{"compound": "α-cristobalite SiO2(101) with 4.9 single silanols per nm²", "system": "band of the rock of CH3 bonded to C (mixed with the C-C stretch of CH3 bonded to C; the 2nd highest in wavenumber of 3 such; 5 modes per cell) at the reacting site after the step O-H* + Mo(NtBu)2(NMe2)2 → O-Mo(NtBu)2(NMe2)* + HNMe2, 1.6 nm² cell", "method": "r2SCAN+rVV10", "remark": "such values missed their lab check in r2SCAN+rVV10; the product may have lower forms", "intensity-weighted band center in the harmonic approximation [1/cm]": 949, "harmonic wavenumber ν̃ of the deuterated analogue (D instead of H) [1/cm]": 730}